DFT results

## bare Ru(0001), reaction [C3H8N]* + Hf(NMe2)4 → NMe2* + [C3H8N]Hf(NMe2)3* (Hf(NMe2)4 = tetrakis(dimethylamido)hafnium) at a full inhibitor layer of trimethylamine (bound by NMe3 → C3H8N* + ½ H2; 3.2 per nm²), less one molecule per cell,, 1.57 nm² cell
rev-vdW-DF2//r2SCAN+rVV10 results
remark: not checked against measurements
energy of the adsorbed products relative to the separated reactants: -0.11 eV

## CH$_{3}$CH$_{2}$CH$_{2}$CH$_{2}$* → CH$_{3}$CH$_{2}$CHCH$_{2}$* + H* on Mo(110)
RPBE//rev-vdW-DF2 results
remark: not checked against measurements
reaction energy at infinite separation of the adsorbed species: -0.30 eV

## CH$_{3}$F(a) → CH$_{3}$(a) + F(a) on the Si-terminated (10$\bar{1}$2) face of NbSi$_{2}$
rev-vdW-DF2 results
remark: not checked against measurements
reaction energy at infinite separation of the adsorbed species: -2.25 eV

## fluorine-passivated Si(100)-2×1 surface with one fluorine atom on each dimer atom, etch step (*Si)2(*SiF)SiF + F2(g) → (*Si)2SiF2 + *SiF2 (F2 breaking the Si-Si dimer bond; biaxially strained by +2%), 1.23 nm² surface cell
r2SCAN+rVV10 results
remark: not checked against measurements
energy change on forming the product from the separated reactants: -8.64 eV

## cyclo[C(CHC)CHCHCHCH]_ad + O_ad → cyclo[C(CHC)CCHCHCH]_ad + OH_ad on the (111) surface of Ir
rev-vdW-DF2 results
remark: not checked against measurements
reaction energy at infinite separation of the adsorbed species: 0.78 eV

## SiHF$_{2}$* → SiHF* + F* on Rh(211)
r2SCAN+rVV10//rev-vdW-DF2 results
remark: not checked against measurements; the slab's lower magnetic state isn't used
reaction energy at infinite separation of the adsorbed species: -0.31 eV

## bare Cu(111) slab, reaction 2 C6H5S* → (C6H5S)2 at a full inhibitor layer of benzenethiol (bound by PhSH → C6H5S* + ½ H2; 5.4 per nm²), 1.48 nm² supercell
r2SCAN+rVV10 results
remark: this method missed its lab check on layers' densities and losses
reaction energy ΔE, products fully separated: 2.64 eV